Calculated properties

Formula & Space group & Theory & Remark & Energy of mixing from PtGe2 and PtSi2 in the Pnnm structure [meV/atom] \\
\hline
Pt2SiGe3 & No. 6 & LDA & doubtful: it includes the strain energy of another functional's geometry & -1.032 \\